At the r2SCAN+rVV10 level, the reaction [C4H10O3P]* + Mo(cht)(CO)3 → [C4H10O3P]Mo(cht)(CO)2* + CO (Mo(cht)(CO)3 = tricarbonyl(cycloheptatriene)molybdenum) at a full inhibitor layer of butylphosphonic acid (bound by BuPO3H2 + OH* → PC4H10O3* + H2O; 3.4 per nm²) on amorphous SiO2 with 4.1 OH per nm² (1.45 nm² cell) (remark: not checked against measurements; one patch of a glass that a learned potential made; the slab has a lower form) shows a reaction energy to the adsorbed products, relative to the separated reactants of 0.63 eV.

According to PBE0-D3(BJ) on r2SCAN+rVV10 geometries, the reaction Si-H + H2O → Si-OH + H2 of one molecule with one Si-H bond in hydrogenated amorphous silicon carbonitride (SiCN:H) with 21% H (modelled as Si46N32C26H28) (at one 1.49 Å bond picked for a low transition state, with the attacked Si bonded to 1 H, 1 N and 2 C, and the leaving H to 1 Si) (remark: the same calculation in r2SCAN+rVV10 missed its lab check on reaction energies; the glass is a bond-switching model; this glass's gap and easiest reactions may be those of defects) has an E(reacted glass) + E(gas-phase by-product) − E(pristine glass) − E(gas-phase reactant) of -0.87 eV.

According to rev-vdW-DF2, the reaction AlH(Cp)* → AlH* + (Cp)* on Al-terminated Al3Ti(110) (remark: this method puts whole depositions too far uphill) has a reaction energy E_rxn, non-interacting separate adsorbates of 0.40 eV.

According to rev-vdW-DF2, the CH₃C(C)CC(CH)CH₂* + O* → CH₂C(C)CC(CH)CH₂* + OH* step on the (101̄5) surface of Ru (remark: not checked against measurements) has a reaction energy E_rxn, non-interacting separate adsorbates of 0.01 eV.

At the rev-vdW-DF2 level, the CCH₂CH₂CCCH₂CHC* + O* → CCH₂CH₂CCCHCHC* + OH* step on the (111) surface of Ir (remark: not checked against measurements) shows a reaction energy E_rxn, non-interacting separate adsorbates of 0.32 eV.

According to r2SCAN+rVV10//rev-vdW-DF2, conversion of the ring species cyclo[CH₂CH₂CH₂CHCH]* to cyclo[CH₂CH₂CHCHCH]* with release of H* onto Al/Rh-terminated RhAl(110) (remark: not checked against measurements) has a reaction energy E_rxn, non-interacting separate adsorbates of 0.11 eV.

At the HSE06-D3(BJ)//r2SCAN+rVV10 level, the reaction C4H10O3P* + H2O → BuPO3H2 + OH* at a full inhibitor layer of butylphosphonic acid (bound by BuPO3H2 + OH* → PC4H10O3* + H2O; 3.3 per nm²) on amorphous HfO₂ with 6.7 OH/nm² (1.19 nm² supercell) (remark: r2SCAN+rVV10 missed its lab check on layers' densities and losses; one patch of a glass that a learned potential made) shows a reaction energy to the adsorbed products, relative to the separated reactants of 0.04 eV, a ΔE_rxn (separated reactants → separated products) of 2.34 eV and a ΔE_des (gaseous product) of 2.30 eV.

At the HSE06-D3(BJ)//r2SCAN+rVV10 level, the reaction [C5H7O2]* + MoO2Br2 → Br* + [C5H7O2]MoO2Br at a full inhibitor layer of acetylacetone (enol) (bound by Hacac + NH2* → C5H7O2* + NH3; 3.4 per nm²) on a-Si₃N₄ slab terminated by NH₂ (4.3 nm⁻²) and NH (4.3 nm⁻²) (1.16 nm² supercell) (remark: not checked against measurements; its edge-sharing tetrahedra may be unusually reactive; one patch of a glass that a learned potential made; the slab has a lower form) shows a reaction energy to the adsorbed products, relative to the separated reactants of -0.84 eV and a ΔE_rxn (separated reactants → separated products) of 0.13 eV.